Simulation summary

GGA-PBEsol predicts that IrLi in P6̄m2 (remark: without LO-TO splitting) has a highest zone-center phonon of 454 cm-1.
revPBE predicts that Au2AlSn in P-6m2 has a density of states within about 0.2 eV of the Fermi level of 0.300 states/eV per atom and a mean Fermi velocity of 10.42 10⁵ m/s.
In the lab, TiC (Fm-3m) shows a formation enthalpy of -184.1 kJ/mol (298.15 K, oxygen bomb calorimetry). optB86b-vdW gives rock-salt TiC in Fm-3m a formation energy of -0.95 eV/atom.
r²SCAN predicts that GeSiW in P3₂12 (+1.5% uniaxial strain parallel to [0001]) has a lowest optical phonon at the zone centre (negative if imaginary) of 127.3 cm⁻¹.